{"formula": "amorphous gallium zinc oxide with an atomic Ga:Zn ratio of 1:2", "case": "Zn atom (bonded to 3 O; to 4 O without the defect; 2.37 Å from the defect) at an O vacancy (charge +2; the missing O was bonded to 1 Ga and 3 Zn; nearest metals Ga at 2.1 Å, Zn at 2.4 Å, Zn at 2.4 Å, Zn at 2.6 Å and Zn at 3.3 Å)", "xc": "r2SCAN", "remark": "such values missed their lab check; a learned potential made the glass; includes a lasting rearrangement of the glass", "⁶⁷Zn quadrupolar coupling constant C_Q [MHz]": 59.7, "EFG asymmetry parameter η": 0.47}
{"formula": "amorphous gallium zinc oxide with an atomic Ga:Zn ratio of 1:5", "case": "Zn atom (bonded to 4 O; 2.96 Å from the defect) at interstitial H (charge -1; as H on metal; nearest metals Zn at 1.7 Å, Zn at 1.8 Å, Zn at 2.9 Å, Zn at 3.0 Å and Ga at 3.1 Å)", "xc": "r2SCAN", "remark": "such values missed their lab check; a learned potential made the glass; usually not the lowest form at this charge", "⁶⁷Zn quadrupolar coupling constant C_Q [MHz]": 20.5, "EFG asymmetry parameter η": 0.33}
{"formula": "amorphous Ga-Zn oxide (Ga:Zn = 1:1)", "case": "Zn atom (bonded to 5 O at 1.98 to 2.23 Å), defect-free, quenched sample 3", "xc": "r2SCAN", "remark": "such values missed their lab check; a learned potential made the glass; the sign means little, as η is near 1", "⁶⁷Zn quadrupolar coupling constant C_Q [MHz]": -9.5, "EFG asymmetry parameter η": 0.92}
{"formula": "amorphous indium zinc oxide with an atomic In:Zn ratio of 1:5", "case": "Zn atom (bonded to 4 O; 3.39 Å from the defect) at an O vacancy (charge 0; the missing O was bonded to 1 In and 3 Zn; nearest metals In at 2.1 Å, Zn at 2.2 Å, Zn at 2.5 Å, Zn at 2.7 Å and Zn at 3.1 Å)", "xc": "r2SCAN", "remark": "such values missed their lab check; a learned potential made the glass; it may ionize in a larger cell; the sign means little, as η is near 1", "⁶⁷Zn quadrupolar coupling constant C_Q [MHz]": 16.5, "EFG asymmetry parameter η": 0.92}
{"formula": "amorphous indium zinc oxide with an atomic In:Zn ratio of 1:3", "case": "Zn atom (bonded to 5 O; 3.00 Å from the defect) at an O vacancy holding one H (charge +1; as H on metal; the missing O was bonded to 1 In and 3 Zn; nearest metals In at 1.8 Å, Zn at 2.1 Å, Zn at 2.2 Å, Zn at 2.2 Å and In at 3.3 Å)", "xc": "LAK on r²SCAN geometries", "remark": "such values missed their lab check; a learned potential made the glass", "⁶⁷Zn quadrupolar coupling constant C_Q [MHz]": -15.4}
{"formula": "amorphous 1:3:6 indium-gallium-zinc oxide", "case": "Zn atom (bonded to 4 O at 1.95 to 2.04 Å), non-defective cell, melt-quench realization 6", "xc": "HSE06 on r²SCAN geometries", "remark": "such values missed their lab check; a learned potential made the glass", "⁶⁷Zn quadrupolar coupling constant C_Q [MHz]": 19.3}
{"formula": "amorphous indium zinc oxide with an atomic In:Zn ratio of 1:2", "case": "Zn atom (bonded to 4 O; 3.08 Å from the defect) at an O vacancy holding two H (charge 0; as two H on metals; the missing O was bonded to 1 In and 3 Zn; nearest metals Zn at 1.8 Å, In at 1.8 Å, Zn at 2.2 Å, Zn at 2.7 Å and In at 3.2 Å)", "xc": "LAK on r²SCAN geometries", "remark": "such values missed their lab check; a learned potential made the glass", "⁶⁷Zn quadrupolar coupling constant C_Q [MHz]": 11.8}
{"formula": "amorphous indium zinc oxide with an atomic In:Zn ratio of 1:1", "case": "Zn atom (bonded to 5 O at 1.90 to 2.34 Å), non-defective cell, melt-quench realization 5", "xc": "r2SCAN", "remark": "such values missed their lab check; a learned potential made the glass", "⁶⁷Zn quadrupolar coupling constant C_Q [MHz]": 23.0, "EFG asymmetry parameter η": 0.66}
{"formula": "amorphous 2:1:3 indium-gallium-zinc oxide", "case": "Zn atom (bonded to 4 O; 2.49 Å from the defect) at interstitial H (charge -1; as H on metal; nearest metals Zn at 1.7 Å, Zn at 1.9 Å, Zn at 2.5 Å, Zn at 2.8 Å and Zn at 3.1 Å)", "xc": "HSE06 on r²SCAN geometries", "remark": "such values missed their lab check; a learned potential made the glass; usually not the lowest form at this charge; includes a lasting rearrangement of the glass", "⁶⁷Zn quadrupolar coupling constant C_Q [MHz]": -16.5}